compound & space group & theory & ΔH_f [eV per atom] \\
\hline
ordered In0.6Al0.4P0.4As0.6 & #44 & DFT (PBEsol) & -0.29 \\